Simulation summary

When ZnIn2SnO6 [R3] is calculated with DFT-HSE06, the κL along a at 300 K (HSE06, BTE) is 6.42 W m-1 K-1, the κph,b (300 K, HSE06 BTE) is 6.42 W m-1 K-1, the BTE-predicted c-direction phonon thermal conductivity κph at 300 K in HSE06 is 5.88 W m-1 K-1, the phonon mean-free-path at a normalised accumulated thermal conductivity of 0.5 at 300 K (Peierls–Boltzmann equation, HSE06) is 52.7 nm, the κL,avg (300 K, isotopically pure, BTE, HSE06) is 6.28 W m-1 K-1 and the relative weight of the four-phonon channel in the scattering of phonons that carry heat, from HSE06-based Boltzmann transport at 300 K is 10.6 %.